{"formula": "TlSr2MoReTcO12", "sg": "C2/c", "xc": "HSE06", "calculated Eg [eV]": 1.75}
{"formula": "Ta2WC3", "sg": "P63/mmc", "xc": "r2SCAN", "calculated Eg [eV]": 0.00}
{"formula": "Hf3TaNi4AlSn3", "sg": "P-42m", "xc": "HSE06", "calculated Eg [eV]": 0.64}
{"formula": "ordered CuGa0.5Al0.5SeS", "sg": "C2", "xc": "DD-r2SCANH with spin-orbit coupling", "calculated Eg [eV]": 2.30}
{"formula": "Mg8MoSn7Sb15Te", "sg": "P1", "xc": "r2SCANh", "calculated Eg [eV]": 0.00}
{"formula": "BiHf8Zr7O32", "sg": "Cmm2", "xc": "HSE06", "calculated Eg [eV]": 2.12}
{"formula": "Sr3WN4", "sg": "P-421c", "xc": "G0W0 with spin-orbit coupling", "calculated Eg [eV]": 3.47}
{"formula": "MgCO3", "sg": "Pnma", "xc": "r2SCAN+rVV10", "calculated Eg [eV]": 5.32}
{"formula": "NaAlSi", "sg": "P4/nmm", "xc": "r2SCAN+rVV10", "calculated Eg [eV]": 0.00, "observed": "band gap = 0 eV (a metal, no gap)"}
{"formula": "BaY2SiO3N2", "sg": "I4cm", "xc": "r2SCAN+rVV10", "calculated Eg [eV]": 3.08}
{"formula": "PbBi3Ge5O14(AsO4)", "sg": "P1", "xc": "r2SCANh", "calculated Eg [eV]": 3.13}
{"formula": "BaCd17Zn18Se36", "sg": "I-42m", "xc": "HSEsol", "calculated Eg [eV]": 1.76}
{"formula": "CuAl3PN5", "sg": "P21", "xc": "DD-r2SCANH with spin-orbit coupling", "calculated Eg [eV]": 4.51}
{"formula": "LiAgZn4Al2O8", "sg": "Pc", "xc": "HSE06", "calculated Eg [eV]": 2.94}
{"formula": "cubic perovskite SrSiO3", "xc": "r2SCAN", "calculated Eg [eV]": 3.75}
{"formula": "half-Heusler TiCoSb", "xc": "r2SCAN", "calculated Eg [eV]": 1.20}
{"formula": "CsGa4O(OH)3F8", "sg": "Pm", "xc": "HSE06", "calculated Eg [eV]": 5.49}
{"formula": "MgPa2O6", "sg": "P-31m", "xc": "HSE06", "calculated Eg [eV]": 4.92}
{"formula": "OsSi2P4", "sg": "Cm", "xc": "an optimally tuned hybrid with spin-orbit coupling", "calculated Eg [eV]": 0.89}
{"formula": "Y26Ni5Co9Si13I25", "sg": "R3", "xc": "r2SCAN", "calculated Eg [eV]": 0.00}
{"formula": "SbAsO3", "sg": "Cc", "xc": "HSE06", "calculated Eg [eV]": 4.58}
{"formula": "Ca2WTeO8", "sg": "P2/c", "xc": "DD-RSH-CAM with spin-orbit coupling", "calculated Eg [eV]": 6.28}
{"formula": "LiCuGaAlS4", "sg": "I-4", "xc": "HSE06", "calculated Eg [eV]": 3.45}
{"formula": "TlInS2-II", "sg": "R-3m", "xc": "DD-r2SCANH with spin-orbit coupling", "calculated Eg [eV]": 1.36, "observed": "TlInS2 (C2/c): band gap = 2.2 eV (indirect)"}
{"formula": "NaAlGe", "sg": "P4/nmm", "xc": "r2SCAN+rVV10", "calculated Eg [eV]": 0.00}
{"formula": "TiMoN2", "sg": "P-6m2", "xc": "r2SCAN", "calculated Eg [eV]": 0.00}
{"formula": "ordered In0.9Al0.1Sb0.2As0.8", "sg": "P-4", "xc": "HSE06", "calculated Eg [eV]": 0.60}
{"formula": "SnO(SO4)", "sg": "C2/c", "xc": "HSE06", "calculated Eg [eV]": 4.33}
{"formula": "CsMgPO4", "sg": "Pnma", "xc": "HSE06", "calculated Eg [eV]": 6.18}
{"formula": "ordered In0.5Ga0.5Se", "sg": "P63mc", "xc": "r2SCAN+rVV10", "calculated Eg [eV]": 0.92}
{"formula": "Sr3MgZnAs2Se2", "sg": "R3m", "xc": "HSE06", "calculated Eg [eV]": 1.81}
{"formula": "NaIn7V7O28(ClO4)", "sg": "P1", "xc": "r2SCANh", "calculated Eg [eV]": 4.56}